[LAK on r2SCAN geometries] Ta-doped InGaZnO4 (R3m, 11.1% of Ga sites substituted, 1.4×10²¹ cm⁻³), crystal with separate Ga and Zn layers, neutral dopants in a periodic supercell, undoped r2SCAN lattice parameters, C_s site symmetry, without SOC (remark: not checked against measurements; another form is close in energy, and other methods may prefer it): electron–dopant coupling strength (RMS matrix element × cell volume, Δk = 0.73 Å⁻¹, 1.51 eV from the CB edge) = 53 eV Å³